DFT (r2SCAN) predicts that Ti4Ga2C3 (R-3m) has a volumetric mass density of 5.29 g cm⁻³, an E_coh of 6.07 eV atom⁻¹ and an electronic DOS g(EF) of 0.366 per eV per atom.

DFT (r2SCAN) gives AsLa₃N (Pnma) a volumetric mass density of 6.64 g cm⁻³, an E_coh of 5.19 eV atom⁻¹ and an electronic DOS g(EF) of 0.588 per eV per atom.

DFT (r2SCAN) predicts that NbMoNi3Si (P63mc) has a volumetric mass density of 8.71 g cm⁻³, an energy relative to competing phases of 44 meV per atom, an E_coh of 5.53 eV atom⁻¹ and an electronic DOS g(EF) of 0.94 per eV per atom.

r2SCAN+rVV10 gives the Ba-Pt-Al compound BaPtAl (R-3m) a volumetric mass density of 6.63 g cm⁻³, an energy relative to competing phases of 163 meV per atom, an E_coh of 4.75 eV atom⁻¹ and an electronic DOS g(EF) of 0.52 per eV per atom.

DFT (r2SCAN) predicts that NdPa₄O₁₀ (neodymium protactinium oxide) (R-3m) has a volumetric mass density of 9.94 g cm⁻³, an energy relative to competing phases of 1 meV per atom and an electronic DOS g(EF) of 0.44 per eV per atom.

DFT (r2SCAN) gives Li₂O₁₂RbSi₄Ta (C2) a volumetric mass density of 4.03 g cm⁻³, an energy relative to competing phases of 13 meV per atom and an E_coh of 6.15 eV atom⁻¹.

DFT (r2SCAN) predicts that ScPt₅Ge (scandium platinum germanide) (P4/mmm) has a volumetric mass density of 16.09 g cm⁻³, an energy relative to competing phases of -36 meV per atom, an E_coh of 6.06 eV atom⁻¹ and an electronic DOS g(EF) of 0.30 per eV per atom.

DFT (r2SCAN) predicts that TiAl₂Si (titanium aluminum silicide) (Pmma) has a volumetric mass density of 3.55 g cm⁻³, an energy relative to competing phases of 138 meV per atom, an E_coh of 4.43 eV atom⁻¹ and an electronic DOS g(EF) of 0.48 per eV per atom.

DFT (r2SCAN) gives Li₃Mo₄N₁₆Si₄Ti₃ (P3m1) a volumetric mass density of 4.88 g cm⁻³, an energy relative to competing phases of 93 meV per atom, an E_coh of 5.65 eV atom⁻¹ and an electronic DOS g(EF) of 0.15 per eV per atom.

DFT (r2SCAN) predicts that LiPd2Al (Fm-3m) has a volumetric mass density of 7.66 g cm⁻³, an energy relative to competing phases of -40 meV per atom, an E_coh of 4.15 eV atom⁻¹ and an electronic DOS g(EF) of 0.42 per eV per atom.

DFT (r2SCAN) gives NaLu4Si8PON16 (P1) a volumetric mass density of 5.45 g cm⁻³ and an E_coh of 5.96 eV atom⁻¹.

DFT (r2SCAN) predicts that C₈Hf₄NaSb₂Ta₅ (R-3m) has a volumetric mass density of 11.94 g cm⁻³, an energy relative to competing phases of 61 meV per atom, an E_coh of 7.38 eV atom⁻¹ and an electronic DOS g(EF) of 0.34 per eV per atom.

DFT-PBEsol predicts that HfHo₂Os₂Re₆Sc (P3m1) has a volumetric mass density of 16.45 g cm⁻³, an energy relative to competing phases of 27 meV per atom and an electronic DOS g(EF) of 0.87 per eV per atom.

DFT (r2SCAN) gives Zr2Pb2C (P-3m1) a volumetric mass density of 8.92 g cm⁻³, an E_coh of 5.42 eV atom⁻¹ and an electronic DOS g(EF) of 0.751 per eV per atom.

DFT (r2SCAN) predicts that La₃Ga₃Mo₂O₁₂ (lanthanum gallium molybdenum oxide) (Ia-3d) has a volumetric mass density of 6.29 g cm⁻³, an energy relative to competing phases of 49 meV per atom and an E_coh of 5.95 eV atom⁻¹.

DFT (r2SCAN) predicts that pseudowollastonite-type SrGeO3 (C2/c) has a volumetric mass density of 4.33 g cm⁻³, an energy relative to competing phases of -35 meV per atom and an E_coh of 5.36 eV atom⁻¹. Experimentally, SrGeO3 (triclinic, P-1) has a density of 4.47 g/cm³ (direct density measurement).

optB86b-vdW predicts that AuF₄₇Sb₁₆ (P1) (spin-restricted) has a volumetric mass density of 4.82 g cm⁻³.

DFT (r2SCAN) gives Mg₄O₁₈Si₇ (Cccm) a volumetric mass density of 2.52 g cm⁻³, an energy relative to competing phases of 78 meV per atom and an E_coh of 6.10 eV atom⁻¹.

r2SCAN+D4 predicts that Bi2Te (P-3m1) has a volumetric mass density of 8.53 g cm⁻³ and an electronic DOS g(EF) of 0.042 per eV per atom.

DFT (r2SCAN) predicts that MnSi₂ (manganese silicide) (Fddd) has a volumetric mass density of 5.28 g cm⁻³, an energy relative to competing phases of 127 meV per atom and an electronic DOS g(EF) of 0.14 per eV per atom. In the lab, MnSi2 (phase not stated) shows a density of 5.24 g/cm³ (286 K).

r2SCAN+U predicts that RbMo5O8 (C2/m) has a volumetric mass density of 6.02 g cm⁻³ and an energy relative to competing phases of 53 meV per atom.

DFT-PBEsol predicts that SbTe₄Y₄ (I4/m) has a volumetric mass density of 5.92 g cm⁻³, an energy relative to competing phases of 71 meV per atom and an electronic DOS g(EF) of 0.27 per eV per atom.

DFT (r2SCAN) gives N₂O₆Ti₇ (Fm-3m) a volumetric mass density of 5.18 g cm⁻³, an energy relative to competing phases of 76 meV per atom, an E_coh of 6.58 eV atom⁻¹ and an electronic DOS g(EF) of 0.48 per eV per atom.

r2SCAN+rVV10 gives KNbTe₂ (potassium niobium telluride) (P6₃/mmc) a volumetric mass density of 5.76 g cm⁻³ and an E_coh of 3.96 eV atom⁻¹.